WC gives ordered NbCoSi0.5Ge0.5 (P-4m2) an electron band mass of 0.23 mₑ.
HSE06+D3(BJ) predicts that C2H6Hg2O6S2 (C2/c) has an electron band mass of 0.63 mₑ.
HSE06+D3(BJ) predicts that the zirconium tin sulfide ZrSn2S6 (R-3) has an electron band mass of 0.49 mₑ.
GGA-PBEsol predicts that brownmillerite Ca2Al2O5 (at 8 GPa) has an electron band mass of 0.48 mₑ.
r²SCAN predicts that Sc2VPO8 (I-4m2) has an electron band mass of 1.63 mₑ.
mTASK predicts that NaSb3O4Br2 (Amm2) has an electron band mass of 0.65 mₑ.
TASK predicts that the rubidium cesium rhodium fluoride Rb2CsRhF6 (Fm-3m) (remark: doubtful) has an electron band mass of 2.12 mₑ.
r²SCAN+D3(BJ)-ATM predicts that C13H10N4O5 (C2) (biaxial ε∥ = -3%, (010) plane) (remark: doubtful) has an electron band mass of 3.46 mₑ.
optPBE-vdW gives In2Al4As3P3 (P3m1) (-0.75% biaxial strain in the (0001) plane) an electron band mass of 0.34 mₑ.
r²SCAN predicts that ordered Mg1.5Zn0.5SnO3 (P4mm) (at 3 GPa) has an electron band mass of 0.32 mₑ.
r²SCAN gives KBaSrO6At (F-43m) an electron band mass of 0.55 mₑ.
GLLB-SC gives ZnAl2O4 spinel (Fd-3m) an electron band mass of 0.40 mₑ.
HSE predicts that BN (P-6m2) (+1% [1-100] uniaxial strain) (remark: doubtful) has an electron band mass of 0.73 mₑ.
MGGAC predicts that ordered AgAlS1.5Te0.5 (C2) has an electron band mass of 0.28 mₑ.
WC gives AgAlO2 (P63/mmc) (+2.4% shear strain between [11-20] and [1-100]) an electron band mass of 0.49 mₑ.
rev-vdW-DF2 predicts that CaAt2 (P-3m1) (+3% biaxial strain in the (0001) plane) has an electron band mass of 0.20 mₑ.
LDA (VWN) gives AlPGeS (P3m1) (with the lattice vectors of AlPSiS) an electron band mass of 0.49 mₑ.
r²SCAN predicts that ZrGe2Si3N8 (Cc) (remark: doubtful: two programs disagree under PBEsol) has an electron band mass of 0.45 mₑ.
HSE predicts that Na2TlSbO4 (I-42m) has an electron band mass of 0.80 mₑ.
r²SCAN predicts that the barium bismuth sulfide Ba4Bi2S (I4/mmm) (remark: doubtful: two programs disagree under PBEsol) has an electron band mass of 0.30 mₑ.
GGA-PBEsol predicts that the calcium titanium oxide Ca2TiO4 (P4122) (+1% [001] uniaxial strain) has an electron band mass of 1.32 mₑ.
optB88-vdW predicts that SnS2O6 (P-3m1) has an electron band mass of 1.19 mₑ.
r²SCAN gives a free-standing 2D crystal of ordered PbSe0.5Te0.5 (with the lattice vectors of Sn2SeTe) an electron band mass of 0.19 mₑ.
r²SCAN gives Sr2Ca4SeTe5 (C2/m) (-1% [010] uniaxial strain) (remark: doubtful) an electron band mass of 0.37 mₑ.
r²SCAN+D3(BJ) predicts that C8H8O2S2 (P-1) has an electron band mass of 3.21 mₑ.
r²SCAN predicts that the rubidium niobium sulfide Rb3Nb2S11 (C2/c) (with the lattice vectors of K3Nb2S11) (remark: doubtful: the differences between the cells may be largely numerical noise or rounding) has an electron band mass of 3.54 mₑ.
DFT-LDA gives C2N2Se3 (Pnma) (at 2 GPa) an electron band mass of 0.59 mₑ.
r²SCAN+rVV10 predicts that the yttrium chromium aluminum oxide YCr2AlO6 (R3) (remark: doubtful) has an electron band mass of 1.83 mₑ.
r²SCAN+D3(BJ) gives YClAt2 (R3m) (with the lattice vectors of LaClAt2) (remark: doubtful) an electron band mass of 0.83 mₑ.
LAK gives AgC2N3 (Cmcm) (-1% [001] uniaxial strain) an electron band mass of 0.46 mₑ.
v2-sregTM gives SNF3 (Pnma) (at 6 GPa) an electron band mass of 0.70 mₑ.
SCAN predicts that K2CaPbI6 (Fm-3m) has an electron band mass of 0.35 mₑ.